Calculated properties

GGA-PBEsol predicts that Co<sub>2</sub>MnGe [No. 225] has a mean spin polarisation of a current that phonons alone scatter of 100 %, a largest spin polarisation along any direction of a current that phonons alone scatter of 100 %, a size of the mean spin polarisation of a current that phonons alone scatter of 100 % and a phonon-limited resistivity at 300 K along the best direction of 11.04 μΩ cm.

GGA-PBEsol predicts that VW<sub>2</sub>MnB<sub>4</sub> [No. 25] has a mean spin polarisation of a current that phonons alone scatter of -19 %, a largest spin polarisation along any direction of a current that phonons alone scatter of 56 %, a size of the mean spin polarisation of a current that phonons alone scatter of 19 % and a phonon-limited resistivity at 300 K along the best direction of 14.71 μΩ cm.